First-principles data

Calculations on AgSbSe [No. 62] with MS-B86bl (remark: doubtful: it includes the strain energy of another functional's geometry) yield a ΔE_f of -0.05 eV/atom. Calculations on AgCa5Pd4 [No. 123] with optB88-vdW (remark: doubtful: it includes the strain energy of another functional's geometry) yield a ΔE_f of -0.66 eV/atom.